Simulation summary

rock-salt MgS by r2SCAN with independent particles and HSE06's gap, where absorption reaches 1 per μm (remark: by direct transitions alone, 1.08 eV above the indirect gap) => E(α = 1 μm⁻¹) 4.89 eV